First-principles data

amorphous InGaZnO4 of low density (5.24 g/cm³), Ga atom (bonded to 3 O and 1 H; to 4 O without the defect; 1.74 Å from the defect) at an O vacancy holding two H (charge +2; as one H on metal and a hydroxyl; the missing O was bonded to 2 Ga and 2 Zn; nearest metals Ga at 1.8 Å, Ga at 1.9 Å, Zn at 2.6 Å, Zn at 3.4 Å and Zn at 3.6 Å) by LAK on r2SCAN geometries (remark: such values missed their lab check; a learned potential made the glass; includes a lasting rearrangement of the glass) => quadrupole coupling C_Q of ⁷¹Ga 23.5 MHz
clean Ru(0001) vs. amorphous SiO₂ with 4.1 OH/nm², initial uptake of RuO4 after the inhibitor butylamine (100 Pa; a layer with a one-molecule gap in each cell wherever it stays), 10 Pa precursor partial pressure by transition-state theory on optB88-vdW//r2SCAN+rVV10 (no better than guessing on published processes) (remark: r2SCAN+rVV10 missed its lab check on sticking probabilities; first steps on ideal surfaces, not a film's selectivity; one patch of a glass that a learned potential made; the limits are for a further step that takes 1 s or no time; the slab has a lower form; this approach missed its lab check on selectivity; uptake on Ru(0001) may be too high) => lower limit of log10 of the uptake rate on Ru(0001) over that on SiO2 (150 °C) 10.1, lower limit of log10 of the uptake rate on Ru(0001) over that on SiO2 (250 °C) 9.0, lower limit of log10 of the uptake rate on Ru(0001) over that on SiO2 (350 °C) 8.2, upper limit of log10 of the uptake rate on Ru(0001) over that on SiO2 (150 °C) 22.2, upper limit of log10 of the uptake rate on Ru(0001) over that on SiO2 (250 °C) 21.1, upper limit of log10 of the uptake rate on Ru(0001) over that on SiO2 (350 °C) 20.3
α-cristobalite SiO2(101) with 4.9 single silanols per nm², O atom (in C4H10AlO4; bonded to H and O; accepting an H bond from O, donating an H bond to O) of the adsorbed product of the step O-AlMe(OiPr)* + O3 → O-Al(OiPr)(CH2-OOOH)* (earlier: AlMe2(OiPr) monomer binds at O-H and loses Me as CH4), coverage 0.61 per nm² by r2SCAN ΔSCF on r2SCAN+rVV10 geometries (remark: not checked against measurements; the product may have lower forms; less sure, as electrons probably drifted into a level that the hole pulls down) => core-level O 1s binding-energy shift (relative to O bonded to O in gaseous O3) -2.41 eV, final-state (screening) part of the O 1s shift (relative to O bonded to O in gaseous O3) -1.95 eV
free-standing (100) slab of polar orthorhombic (Pca21) Hf₀.₅Zr₀.₅O₂ with 6 cation layers, polar axis c, Hf and Zr in alternate planes, 1×2 cell, bare, doped with 1 Si for Hf per 51 Å² cell, dopants in the second cation layer at the face with the lower vacuum level before doping by r2SCAN on r2SCAN+rVV10 geometries (remark: the same calculation in r2SCAN+rVV10 missed its lab check; the doped film is only metastable; includes the doped film's leaving its phase with the dopants in the middle) => segregation energy from the film's middle (negative if favorable) 0.159 eV per Si
free-standing (011) slab of polar orthorhombic (Pca21) Hf₀.₅Zr₀.₅O₂ with 8 cation layers, polar axis along c, alternating Hf/Zr layers, 1 OH⁻ added to the positive face and 1 H⁺ to the negative face per 1×2 cell (75 Å²) by r2SCAN+rVV10 (remark: not checked against measurements) => mean bond length of O bound to 2 cations (at the polarization's positive face) 2.00 Å, mean Bader charge of O bound to 2 cations (at the polarization's positive face) -1.26 e, mean bond length of O bound to 3 cations (at the polarization's positive face) 2.13 Å, mean Bader charge of O bound to 3 cations (at the polarization's positive face) -1.31 e, mean bond length of O bound to 4 cations (at the polarization's positive face) 2.20 Å, mean Bader charge of O bound to 4 cations (at the polarization's positive face) -1.36 e
am-Ga₂O₃, Ga atom (bonded to 6 O at 1.89 to 2.23 Å), quenched structure 2, no defects by r2SCAN with semicore states (remark: such values missed their lab check; a learned potential made the glass) => quadrupole coupling C_Q of ⁷¹Ga 18.3 MHz
bare amorphous HfO2, reaction Hf* + SiCl4(g) → [1 Si in Hf's place]* + HfCl4(g) at a top Hf atom (originally bonded to 5 O), 1.19 nm² cell by ωB97M-V//r2SCAN+rVV10 (remark: not checked against measurements; one patch of a glass that a learned potential made) => reaction energy of the conversion 0.03 eV
O vacancy in amorphous In–Zn–O with a cation ratio In:Zn of 1:2, EF − E_CBM = 0, Δμ = 0 with respect to ½O₂ by DFT-HSE06 (remark: a learned potential made the glass; not checked against measurements) => standard deviation over samples of the formation energy at the most stable site (charge +2) 0.28 eV, standard deviation over samples of the formation energy at the most stable site (charge 0) 0.25 eV